Simulation summary

- the reaction WHOCl3* + H* → WOCl3* + H2* on W(110): harmonic transition-state theory on optB88-vdW//rev-vdW-DF2 (remark: the same calculation in rev-vdW-DF2 missed its lab check on barriers; the barrier may be far too high, as the path may not begin at the reactant's lowest pose; only an estimate, as no saddle converged) log10 of the forward rate coefficient in s⁻¹ per surface site at 200 °C, for unit coverages of the reactants 4.6, log10 of the forward rate coefficient in s⁻¹ per surface site at 300 °C, for unit coverages of the reactants 6.2, log10 of the forward rate coefficient in s⁻¹ per surface site at 400 °C, for unit coverages of the reactants 7.3, log10 of the reverse rate constant in s⁻¹ at 300 °C, per site at unit coverages 7.7
- a 6-atom Cu cluster on Si(111), with one H on each top Si atom, lowest form found, unreacted with the surface: DFT-PBEsol (remark: the same calculation in r2SCAN+rVV10 missed its lab check; an atom lies within the surface; includes the cost of raising sunken adatoms to the surface; a larger cell may hold a lower, longer shape; rests on an intact structure that is metastable against reacting with the surface) −E_form per atom of the adsorbed cluster, relative to isolated adatoms (positive = stable) 0.28 eV, E_(N−1) + E1 − EN (adsorbed clusters and isolated adatom) 1.01 eV